Computed values

[LDA] Ca2Sc3Se6 in C2/m: formation energy = -1.92 eV/atom
[r²SCAN] Ti4MoC4 in I4/m: formation energy = -0.86 eV/atom
[r²SCAN] La4Au6CuAgAl8 in I-42m: formation energy = -0.75 eV/atom
[LDA] CdZnSiGeAs4 in I-4: formation energy = -0.07 eV/atom
[r²SCAN] InGa5As3Sb3 in Cm: formation energy = -0.31 eV/atom
[r²SCAN] Ag4ZnCdGe2Se6Te2 in Pm: formation energy = -0.28 eV/atom
[PBEsol] Ta3VPd4 in I4mm: formation energy = -0.31 eV/atom
[r²SCAN] TiV3Ru2Si4 in Amm2: formation energy = -0.56 eV/atom
[PBEsol] YSc2GaO in Cmcm: formation energy = -1.54 eV/atom
[rVV10] HfTiPt2Se8 in C2, 2D form, 1-layer slab: formation energy = -0.61 eV/atom
[vdW-DF-cx] Cs2LiAgBr2Cl2 in Pmm2 (remark: doubtful: it includes the strain energy of another functional's geometry): formation energy = -1.76 eV/atom
[BEEF-vdW] Sb2TeSe2 in C2/m: formation energy = -0.23 eV/atom
[r2SCAN+D3(BJ)] Zr2TiV3N8 in Cm: formation energy = -1.46 eV/atom
[PET-OMat-S (machine-learned potential)] Ca2GdYLi4Pb4 in C2/m: formation energy = -0.51 eV/atom
[r²SCAN] Ta3Te4 in P63/m: formation energy = -0.34 eV/atom
[PBEsol] Li3Ta2NbCo3Al3 in Imm2: formation energy = -0.35 eV/atom
[PET-MAD-S 1.6 (machine-learned potential)] Ga4BiSb3 in P-43m: formation energy = -0.18 eV/atom
[HSE06] Cd3ZnS3Se in Cm: formation energy = -0.80 eV/atom
[PBEsol] Zr2Nb3TaGe4 in Pm: formation energy = -0.64 eV/atom
[r2SCAN+rVV10] ordered Ta0.25Nb0.75S2 in R3m (remark: doubtful: it includes the strain energy of another functional's geometry): formation energy = -1.25 eV/atom
[r²SCAN] CaLaAgTe3 in P21/m: formation energy = -1.46 eV/atom
[MACE-MPA-0 (machine-learned potential)] La3YSn4 in Cm: formation energy = -0.79 eV/atom
[MACE-MPA-0 (machine-learned potential)] Ru2Ir2Co in R3m: formation energy = 0.06 eV/atom
[PBEsol] Mg2NiCu in Fm-3m: formation energy = -0.09 eV/atom
[PBEsol] Hf2Rh6C in Fm-3m: formation energy = -0.75 eV/atom
[r2SCAN+rVV10] ordered SnS0.5Se1.5 in R-3m, 2D form, 1-layer slab (remark: doubtful: it includes the strain energy of another functional's geometry): formation energy = -0.42 eV/atom
[PBEsol+D3(BJ)] Ga3AlP3Sb in R3m (remark: doubtful: it includes the strain energy of another functional's geometry): formation energy = -0.26 eV/atom
[SCAN+rVV10] BaTiS4 in C2/c (remark: doubtful: it includes the strain energy of another functional's geometry): formation energy = -1.58 eV/atom
[HSE06] FeF2 in Pbcn (remark: not the ground state; doubtful: it includes the strain energy of another functional's geometry): formation energy = -2.49 eV/atom; vs expt.: FeF2 (P42/mnm): formation enthalpy -705.8 kJ/mol, or -2.438 eV/atom (298.15 K)
[BEEF-vdW] Ti6SnPb in F4132 (remark: doubtful: it includes the strain energy of another functional's geometry): formation energy = -0.14 eV/atom
[PBEsol] Zr8SnSi3Ge4 in Cm: formation energy = -0.89 eV/atom
[SevenNet-l3i5 (machine-learned potential)] LaScPt2O8 in P-1 (remark: doubtful: it relaxed to a cell whose proportions differ from the given one's by over 8%): formation energy = -1.46 eV/atom